DFT results

Ru₃Al₅ (space group C2/m, no. 12) by r²SCAN -> mean bond length between the Ru site and its 12 nearest neighbours 2.744 Å
Ru₂Co₈Ni (space group C2/m, no. 12) by r²SCAN -> mean bond length between the Ru site and its 12 nearest neighbours 2.577 Å